Compound, Space group, Case, Method, Result
Hf4C2SbAs, P-6m2, "(11-20) surface, 6.7 Å film", hybrid DFT (HSE06), E_vac − E_F 3.8 eV
B2 nickel monoaluminide, Pm-3m, "Pd dopant on an Al site (PdAl), 1 in every 16 substituted", TM, "near-Fermi-level density of states (DOS, window half-width ≈ 0.4 eV) 0.469 states/eV per atom"